- gaseous Rh(iPr-amd)(CO)2, name: dicarbonyl(N,N'-diisopropylacetamidinato)rhodium: G0W0@ωB97X-D3(BJ)//ωB97X-D3(BJ) (remark: not checked against measurements) EB of occupied level 25 (numbered from the HOMO, degenerate levels grouped) 20.2 eV, EB of occupied level 26 (numbered from the HOMO, degenerate levels grouped) 22.3 eV, EB of occupied level 27 (numbered from the HOMO, degenerate levels grouped) 23.6 eV, EB of occupied level 28 (numbered from the HOMO, degenerate levels grouped) 25.0 eV, EB of occupied level 29 (numbered from the HOMO, degenerate levels grouped) 26.8 eV, EB of occupied level 30 (numbered from the HOMO, degenerate levels grouped) 29.1 eV
- gaseous NiF(iPr-amd), name: (N,N'-diisopropylacetamidinato)fluoronickel: G0W0@ωB97X-D3(BJ)//ωB97X-D3(BJ) (remark: not checked against measurements) EB of occupied level 25 (numbered from the HOMO, degenerate levels grouped) 13.8 eV, EB of occupied level 26 (numbered from the HOMO, degenerate levels grouped) 13.9 eV, EB of occupied level 27 (numbered from the HOMO, degenerate levels grouped) 14.2 eV, EB of occupied level 28 (numbered from the HOMO, degenerate levels grouped) 14.3 eV, EB of occupied level 29 (numbered from the HOMO, degenerate levels grouped) 14.5 eV, EB of occupied level 30 (numbered from the HOMO, degenerate levels grouped) 14.6 eV